DFT results

formula & symmetry & system & method & direction-averaged surface stress (tensile positive) [N/m] \\
\hline
monoclinic SrCaSiO$_{4}$ & P2$_{1}$/m & (10-1) face, Ca-terminated, with O beneath & r2SCAN & 0.8 \\
Cr3S4-type FeTi$_{2}$S$_{4}$ & C2/m & (100) face, terminated by a half layer of Fe, with S beneath & r2SCAN & -1.1 \\
tetragonal yttrium titanium germanide YTiGe & P4/nmm & (101) face, terminated by a half layer of Ge, with Ti beneath & r2SCAN & 0.6 \\
orthorhombic Ag$_{2}$GeTe$_{3}$ & Cmc2$_{1}$ & (110) face, GeTe$_{2}$-terminated, with Ag beneath & r2SCAN+rVV10 & 0.3 \\
orthorhombic ordered Sr$_{1.5}$Ca$_{1.5}$Au$_{2}$ & Amm2 & (010) face, terminated by a half layer of Ca, with Sr beneath & r2SCAN & 0.6 \\
Rb3Er(PO4)2 & P-3m1 & (0001) surface, ending in half a plane of Rb over O & r2SCAN & 0.4 \\
orthorhombic nickel rhodium sulfide Ni$_{2}$RhS$_{4}$ & Imma & (011) face, terminated by a half layer of Ni$_{2}$Rh, with 4 S beneath & r2SCAN & -0.2 \\
orthorhombic strontium gold phosphide SrAu$_{2}$P$_{4}$ & Fddd & (013) face, P-terminated, with P and SrAu$_{2}$ beneath & r2SCAN & 0.6 \\